First-principles data

Formula	Symmetry	Theory	Result
Ba2ScAlTe5	Cmc21	r2SCAN+rVV10 shifted to the HSE06 gap	refractive index at 589 nm (along a) 3.19; refractive index at 589 nm (along b) 2.97; refractive index at 589 nm (along c) 3.05
orthorhombic Y2Zn3Sn3	Pmmm, #47	r²SCAN	elastic constant (C11) 111 GPa; elastic constant (C12) 48.3 GPa; elastic constant (C13) 52.9 GPa; elastic constant (C22) 103 GPa; elastic constant (C23) 39.6 GPa; elastic constant (C33) 109 GPa
tetragonal W2IrB2	P4/mbm, #127	r²SCAN	elastic constant (C11) 713 GPa; elastic constant (C12) 176 GPa; elastic constant (C13) 228 GPa; elastic constant (C33) 547 GPa; elastic constant (C44) 200 GPa; elastic constant (C66) 225 GPa
monoclinic Mg3Pt2	C2/m, #12	r²SCAN	permittivity at 633 nm (ε1) -14; permittivity at 633 nm (ε2) 13
monoclinic RbBaNbS4	P2_1/m, #11	r2SCAN+rVV10	electron mass (along b) 0.76 m_e; electron mass (at 10° from c) 1.8 m_e; electron mass (at 10° from the normal to the bc plane) 3.5 m_e
monoclinic cuprous sulfide	P2_1, #4	r²SCAN	states at the Fermi level per eV per atom of its element (Cu 3d) 0.011; states at the Fermi level per eV per atom of its element (S 3p) 0.015
tetragonal YIr2In7	I4/mmm, #139	r²SCAN	electrons per atom (filled shells, In 5p) 1.9; band centre from the Fermi level (filled shells, In 5p) -3.31 eV
orthorhombic YFe2Al3	Cmcm, #63	r²SCAN	volume 16.7 Å³ per atom